DFT results

We ran optB88-vdW on Hf2TiSiO8 (No. 119) ([110] axis strained by +2.4%, remaining dimensions unchanged) and found that its energy relative to the unstrained cell is 5.645 meV/atom and its uniaxial stress, positive in tension is 6.460 GPa.
We ran PBEsol on CdZnSn2O6 (No. 146) (strained +1.12% in shear between [1-100] and [0001]) and found that its energy relative to the unstrained cell is 0.127 meV/atom and its shear stress is 0.309 GPa.